Calculations on the potassium lanthanum tin oxide KLaSn2O6 (P4/mmm, tetragonal) with PET-OMAD-S (machine-learned potential) yield a cell volume per atom of 14 A^3/atom.
Calculations on RuIrCu3Al5 (Cm) with r²SCAN+SOC yield a density of states within about 0.2 eV of the Fermi energy of 0.298 states/eV per atom.
With SevenNet-l3i5 (machine-learned potential), we obtain for the magnesium silver tin sulfide MgAg2SnS4 (P-42m, tetragonal) a cell volume per atom of 25 A^3/atom.
Experiment gives unstrained SnO2 (P42/mnm) a band gap of 3.6 eV (bulk). With PBEsol, we obtain for tetragonal rutile SnO2 (under +2.25% shear between [110] and [001]) (remark: doubtful: two programs disagree under PBEsol) a calculated smallest direct gap of 1.002 eV.